First-principles data

| compound | case | method | remark | result |
|---|---|---|---|---|
| fluorinated (001) surface of monoclinic HfO<sub>2</sub> with a bridging F coverage of 7.6 nm⁻² | N atom (bonded to 2 H and N, and to Hf of the surface; donating an H bond to F; one of 2 alike) of intact adsorbed N2H4, adsorbed at a surface density of 0.95 × 10¹⁴ per cm² | r²SCAN+rVV10 | one of several forms of this termination; the surface is metastable, as it has a lower form | bonded N–H distance 1.02 Å; N-N bond distance 1.44 Å; N–Hf(surf) bond length 2.46 Å; length of the hydrogen bond donated to fluorine, measured between H and the acceptor 2.04 Å; height above the topmost non-hydrogen atom of the adsorbate-free surface 0.7 Å |
| bare β-Si<sub>3</sub>N<sub>4</sub> (10-10) surface | surface N atom (bonded to H and 2 Si; donating an H bond to N; level with the adsorbate-free surface's top heavy atom) beside reacted acetic acid (split into C2H3O2 (on Si) and H (on N)), adsorbed at a surface density of 0.76 × 10¹⁴ per cm² | r²SCAN+rVV10 | other products may be lower | bonded N–H distance 1.03 Å; shortest N-Si bond distance 1.69 Å; largest bond length d(N–Si) 1.72 Å; length of the hydrogen bond donated to nitrogen, measured between H and the acceptor 2.05 Å |
| bare W(110) surface | N atom (bonded to H, C and N, and to W of the surface) of intact adsorbed benzotriazole, adsorbed at a surface density of 0.88 × 10¹⁴ per cm² | r²SCAN+rVV10 | - | bonded N–H distance 1.02 Å; bonded N–C distance 1.44 Å; N-N bond distance 1.53 Å; N–W(surf) bond length 2.20 Å; height above the topmost non-hydrogen atom of the adsorbate-free surface 2.1 Å |
| bare Pd(111) surface | N atom (in NH2; bonded to 2 H, and to 2 Pd of the surface) of the adsorbed product of the step NH3 → NH2* + H* (NH3 dissociates at a bond to H), adsorbed at a surface density of 0.95 × 10¹⁴ per cm² | r²SCAN+rVV10 | the product may have lower forms | bonded N–H distance 1.02 Å; N–Pd(surf) bond length 2.05 Å; height above the topmost non-hydrogen atom of the adsorbate-free surface 1.6 Å |
| OH- and H-passivated Si(100)-2×1 (one of each per dimer, OH lining one side of the row and H the other) | N atom (in C6H19AlN3; bonded to H, 2 C and Al) of reacted Al(NMe2)3 (turned into C6H19AlN3 (with H from the slab, on O)), adsorbed at a surface density of 0.85 × 10¹⁴ per cm² | r²SCAN+rVV10 | the surface is metastable, as it has a lower form; other products may be lower | bonded N–H distance 1.02 Å; bonded N–C distance 1.48 Å; bonded N–Al distance 2.01 Å; height above the topmost non-hydrogen atom of the adsorbate-free surface 2.3 Å |
| AlN(10-10) with one NH<sub>2</sub> on each surface Al atom and one H on each surface N atom | N atom (in H7N3Ta; bonded to 2 H and Ta; one of 2 alike) of the adsorbed product of the step N-H* + N-Ta(NH2)4* → (N)2Ta(NH2)3* + NH3 (earlier: TaCl5 binds at N-H and loses Cl as HCl, then NH3 replaces the grafted group's Cl with NH2, releasing HCl (four times)), adsorbed at a surface density of 1.08 × 10¹⁴ per cm² | r²SCAN+rVV10 | one NH2 had gained or lost an atom beforehand, which the equation doesn't show; the product may have lower forms | bonded N–H distance 1.01 Å; bonded N–Ta distance 2.02 Å; height above the topmost non-hydrogen atom of the adsorbate-free surface 2.6 Å |